Simulation summary

Formula  Symmetry  Theory  Result
C$_{18}$H$_{20}$B$_{2}$F$_{6}$MnN$_{12}$Sb  P$\bar{1}$  DFT-HSE06  calculated least direct gap 3.64 eV; calculated band gap with spin-orbit coupling 3.53 eV
In$_{2}$LaSc$_{2}$  P4/mbm  DFT-r2SCAN  bulk modulus 62 GPa
CoGeO$_{6}$Tl$_{2}$  R3  r2SCAN+U  hole mass (in the ab plane) 2.3 m_e; hole mass (along c) 4.1 m_e
Mg$_{2}$PtZn  Pmmn  DFT-r2SCAN  quadrupole coupling size (Zn) 6.34 MHz; highest NQR line (Zn) 1.86 MHz